compound  symmetry  method  remark  result  experimental value
MoS7Sn3Te  No. 156  r²SCAN+rVV10  -  D_calc 4.871 g cm⁻³; average nearest-neighbor distance 2.568 angstrom; unit cell dimension a 3.611 angstrom; average of the 6 shortest interatomic distances from the Mo site 2.488 angstrom  -
CoCu2Se4Si  No. 31  PBEsol  not the ground state  D_calc 5.474 g cm⁻³; average nearest-neighbor distance 2.332 angstrom; unit cell dimension a 7.637 angstrom; b-axis length 6.619 angstrom; c-axis lattice parameter 6.361 angstrom; average of the 4 shortest interatomic distances from the Co site 2.351 angstrom  density 5.32 g/cm³ (orthorhombic, calculated from X-ray cell)